amorphous InGaZnO4 (cooled at 3 K/ps), O atom (bonded to 1 In, 1 Ga and 1 Zn; 3.90 Å from the defect) at interstitial H (charge +1; as a hydroxyl; nearest metals Ga at 2.3 Å, Ga at 2.6 Å, In at 2.8 Å, In at 3.1 Å and In at 3.1 Å)
functional: LAK on r²SCAN geometries
remark: such values missed their lab check; a learned potential made the glass
quadrupole coupling C_Q of ¹⁷O: 4.28 MHz

Mo atom inserted into amorphous HfSiO4, mean over cells' lowest sites
functional: PBEsol on r²SCAN geometries
remark: not checked against measurements; a learned potential made the glass; charge or spin leaves the guest in some cells
transition level above valence band (+1/0): 3.20 eV

gaseous EtCp, name: ethylcyclopentadienyl radical
functional: binary-encounter-Bethe (BEB) theory on Hartree-Fock orbitals with an ωB97M-V threshold
remark: its ionization threshold is unsure
peak total electron-impact ionization cross section: 16.0 Å²

the gas-phase ion-pair formation e⁻ + YCl2(SMe) → YCl2⁺ + SMe⁻ + e⁻
functional: r²SCAN-D4//ωB97X-D3(BJ)
remark: not checked against measurements
thermochemical threshold energy at 0 K: 8.52 eV

a single Co adatom at a B step (with a triangular microfacet) of Cu(111)
functional: transition-state theory on r²SCAN+rVV10
remark: this method missed its lab check on barriers
rate per path of descending the step by a hop (25 °C): 97 s⁻¹
rate per path of descending the step by a hop (100 °C): 12000 s⁻¹
rate per path of descending the step by a hop (250 °C): 2.8e+06 s⁻¹
rate per path of descending the step by a hop (400 °C): 6e+07 s⁻¹

gaseous tetracarbonylnickel (Ni(CO)4), Ni atom (bonded to 4 C), isolated molecule
functional: r²SCAN+rVV10
bond length Ni-C: 1.79 Å

gaseous NiHBr, name: bromohydridonickel
functional: binary-encounter-Bethe (BEB) theory on Hartree-Fock orbitals with an ωB97M-V threshold
remark: not checked against measurements; Hartree-Fock's electronic state may differ from DFT's
electron-impact ionization rate coefficient (Maxwellian electrons, kT = 2 eV): 2.8e-16 m³/s
electron-impact ionization rate coefficient (Maxwellian electrons, kT = 3 eV): 2.3e-15 m³/s
electron-impact ionization rate coefficient (Maxwellian electrons, kT = 5 eV): 1.4e-14 m³/s
electron-impact ionization rate coefficient (Maxwellian electrons, kT = 10 eV): 6.3e-14 m³/s

bare TiN(100), C atom (in C9H24HfN3; bonded to 2 H, N and C; one of 3 alike) of the adsorbed product of the step Hf(NEtMe)4 → Hf(NEtMe)3* + NEtMe*, coverage 0.86 per nm²
functional: r²SCAN ΔSCF on r²SCAN+rVV10 geometries
remark: not checked against measurements; the product may have lower forms; the hole is probably overscreened in this small cell
core-level C 1s binding-energy shift (relative to C bonded to 2 H, N and C in gaseous Hf(NEtMe)4, after adding the adsorbate-free surface's work function): -1.38 eV
final-state (screening) part of the C 1s shift (relative to C bonded to 2 H, N and C in gaseous Hf(NEtMe)4, after adding the adsorbate-free surface's work function): -2.20 eV

H2SO4-promoted Si–N hydrolysis of the silicon nitride model cluster Si(NHSiH3)2(OH)-NHSiH3 in water, 3 further explicit waters, etchant at 1 mol/L, its parts already together, associative path
functional: ωB97M-V/SMD//B3LYP-D4
remark: this method missed its lab check
Gibbs energy of the reactant complex relative to the separated reactants (25 °C): 17.1 kJ/mol
Gibbs energy of the first transition state relative to the separated reactants (Si-O forms, 25 °C): 31.3 kJ/mol
Gibbs energy of the first intermediate relative to the separated reactants (adduct, 25 °C): 20.1 kJ/mol
Gibbs energy of the second transition state relative to the separated reactants (H transfer, 25 °C): 32.0 kJ/mol
Gibbs energy of the second intermediate relative to the separated reactants (adduct, 25 °C): 25.2 kJ/mol
Gibbs energy of the third transition state relative to the separated reactants (2 H transfers, 25 °C): 31.3 kJ/mol

second transition state in the aqueous cleavage of the Ge-O bond of Ge(OH)2F-OSiH3 (a cluster model of SiGe's oxide) by F⁻, 3 further explicit waters, etchant at 1 mol/L, associative path; at this point: Ge-O forms
functional: ωB97M-V/SMD//B3LYP-D4
Ge-O Wiberg bond order (bond to the leaving group): 0.65
intrinsic atomic orbital charge on the central Ge: 1.78 e
intrinsic atomic orbital charge on the leaving O: -1.00 e
Ge-O Wiberg bond order (forming bond): 0.11

polar orthorhombic (Pca21) ZrO2 with Ca on 3.12% of the cation sites and compensating vacancies on 1.56% of the O sites, (001) film at -1% biaxial strain, one quasi-random Zr31CaO63 cell, single domain, axis 1 the long one and 3 along the polarization as counted from fluorite
functional: r2SCAN meta-GGA
remark: not checked against measurements
piezoelectric constant e33: -0.96 C/m²
piezoelectric constant e31: -1.05 C/m²
piezoelectric constant e32: -1.81 C/m²
piezoelectric constant e15: -0.14 C/m²
piezoelectric constant e24: 0.75 C/m²

amorphous oxide of In and Ga in the atomic ratio 1:1, Ga atom (neighbours O at 1.79, 1.85 and 1.87 Å; H at 1.65 Å; nearest metal Ga at 2.83 Å; 1.65 Å from the defect) at an O vacancy holding two H (charge +2; as one H on metal and a hydroxyl; the missing O was bonded to 1 In and 2 Ga; nearest metals In at 2.0 Å, Ga at 2.2 Å, Ga at 2.2 Å, Ga at 3.2 Å and In at 3.3 Å)
functional: HSE06 on r²SCAN geometries
remark: such values missed their lab check; a learned potential made the glass; the structure isn't a minimum in HSE06; the sign means little, as η is near 1
quadrupole coupling C_Q of ⁷¹Ga: -25.5 MHz
field-gradient asymmetry η: 0.95

bare Ru(0001), RuO4 adsorbed on a full inhibitor layer of butylphosphonic acid (bound by BuPO3H2 → PC4H10O3* + ½ H2; 5.7 per nm²), less one molecule per cell,, 1.57 nm² cell, gas at 10 Pa
functional: transition-state theory on r²SCAN+rVV10
remark: not checked against measurements; it binds more strongly between the inhibitors; the adsorbed precursor is ionized, so this holds only at about one per cell; the reference layer relaxed to a lower form; with estimated vibrations
log10 of the equilibrium fractional coverage by the intact molecule, ignoring reactions (250 °C): 0.0

ScHCl2 adsorbed on Al/Sc-terminated Al3Sc(111)
functional: rev-vdW-DF2
shortest bond from adsorbate Sc to surface Al: 2.71 Å
shortest bond from adsorbate Sc to surface Sc: 3.59 Å
shortest bond from adsorbate Cl to surface Sc: 2.63 Å
shortest bond from adsorbate H to surface Al: 1.88 Å
shortest bond from adsorbate H to surface Sc: 2.16 Å
Sc-Cl bond length within the adsorbate: 2.46 Å

the aqueous cleavage of the Ge-O bond of GeH(GeH3)2-OH (a cluster model of germanium) by HCl, 3 further explicit waters, etchant at 1 mol/L, its parts already together, associative path
functional: ωB97M-V/C-PCM//B3LYP-D4
remark: this method missed its lab check
Gibbs energy barrier at 25 °C (largest rise from the reactants or any minimum reached first): 18.9 kJ/mol
log10 of the Eyring rate per bond in s⁻¹ (25 °C, 1 mol/L of preassociated etchant): 9.5

β-Si3N4(0001) surface with 6.0 NH2 and 6.0 NH groups per nm², N atom (in C2H10HfN3; bonded to 2 C and Hf; accepting an H bond from N) of the adsorbed product of the step N-Hf(NH2)(NMe2)2* + NH3 → N-Hf(NH2)2(NMe2)* + HNMe2 (earlier: Hf(NMe2)4 binds at N-H and loses NMe2 as HNMe2, then NH3 replaces the grafted group's NMe2 with NH2, releasing HNMe2), coverage 0.67 per nm²
functional: r²SCAN+rVV10
remark: the product may have lower forms
bond length N-C: 1.45 Å
bond length N-Hf: 2.06 Å
hydrogen-bond length from H to its acceptor (accepted from N): 2.36 Å
height above the adsorbate-free surface's top heavy atom: 2.1 Å

amorphous SiO2 surface with an OH density of 4.1 nm⁻², reaction O-H* + (O)2Sn(NMe2)2* → (O)3Sn(NMe2)* + HNMe2 (later ligand exchange; following O-H* + Sn(NMe2)4 → O-Sn(NMe2)3* + HNMe2 and then O-H* + O-Sn(NMe2)3* → (O)2Sn(NMe2)2* + HNMe2; the grafted Sn is bonded to two O of the surface), 1.45 nm² cell
functional: ωB97M-V//r²SCAN+rVV10 with a CCSD(T) cluster correction
remark: not checked against measurements; may be largely strain; one patch of a glass that a learned potential made
reaction energy (to the separated products): 0.55 eV
reaction energy (to the adsorbed products, before desorption): -0.89 eV
desorption energy of the gaseous product: 1.44 eV

distorted cubic TaN(100) without adsorbates, surface Ta atom (bonded to 5 N, and to As of the adsorbate; 0.6 Å below the adsorbate-free surface's top heavy atom; one of 2 alike) beside reacted AsH3 (split into AsH2 (on Ta) and H (on Ta)), coverage 0.65 per nm²
functional: PBEsol ΔSCF on r²SCAN+rVV10 geometries
remark: its lab check passed, but had no case like this; the thin slab distorts; the surface is metastable, as it has a lower form; the slab is probably too thin, so it may be 0.4 eV off; its calibration, in a metal, may not carry over; other products may be lower
core-level Ta 4f7/2 binding energy (from the Fermi level, calibrated to one measured line): 23.56 eV

Ga dopant on the Zn sublattice at the (21-30)-plane 180° domain wall in wurtzite ZnO, an IDB* with a kink every 2½ cells, whose step moves those kinks, charge +1, one defect per 89 Å² of wall
functional: LDA on r²SCAN+rVV10 geometries
remark: not checked against measurements
barrier for the same area of wall without the defect: 0.524 eV

lone palladium atom on a free-standing one-layer 1T-ZrS2 membrane with one missing S atom in the top face
functional: RPBE on r²SCAN+rVV10 geometries
remark: not checked against measurements
barrier to pass through the sheet from where it lands (from above): 1.96 eV
barrier to pass through the sheet from where it lands (from below): 1.52 eV

In-Ga-Zn oxide (amorphous, 5:1:3 metal atomic ratio), Zn atom (neighbours O at 1.94, 2.01, 2.03 and 2.14 Å; nearest metal In at 2.71 Å; 2.43 Å from the defect) at an O vacancy holding one H (charge 0; as H on metal; the missing O was bonded to 2 In, 1 Ga and 1 Zn; nearest metals Ga at 2.0 Å, In at 2.1 Å, In at 2.2 Å, Zn at 2.4 Å and In at 3.4 Å)
functional: LAK on r²SCAN geometries
remark: a learned potential made the glass; this form is never the stable one in HSE06
net s spin on the atom (in its PAW sphere): 0.011 electrons
net p spin on the atom (in its PAW sphere): 0.030 electrons
net d spin on the atom (in its PAW sphere): 0.022 electrons

fluorinated α-Al2O3(0001), with 15.3 bridging F per nm², etch step *AlF3 + HCl(g) → *AlF3-Cl + H (on 1 O) (HCl splitting its H-Cl bond), 1.37 nm² cell
functional: r²SCAN+rVV10
remark: a surface atom is also pulled from its site; the reacting atom has left the lattice
length of the new Al-Cl bond in the product: 2.05 Å

Si-N bond breaking by acid hydrolysis (H3O⁺ in water, Si3N4 cluster model Si(NH2)2F-NHSiH3), 1 further explicit water, etchant at 1 mol/L, associative path
functional: ωB97M-V/C-PCM//B3LYP-D4
remark: this method missed its lab check; probably overstates the barrier, as another protonated group would leave first; with so few waters the separated reactants lie too high, so the etchant seems too reactive; ωB97M-V's Si-N barriers are far below those from measured etch rates
Gibbs energy barrier at 25 °C (largest rise from the reactants or any minimum reached first): 74.7 kJ/mol
log10 of the Eyring rate per bond in s⁻¹ (25 °C, 1 mol/L of etchant): -0.3

gaseous difluorocarbene (CF2), C atom (bonded to 2 F), isolated molecule
functional: RPBE ΔSCF on r²SCAN+rVV10 geometries
core-level C 1s binding energy (from the vacuum level, calibrated to one measured line): 297.87 eV
core-level C 1s binding-energy shift (relative to C bonded to 4 H in gaseous CH4): 7.03 eV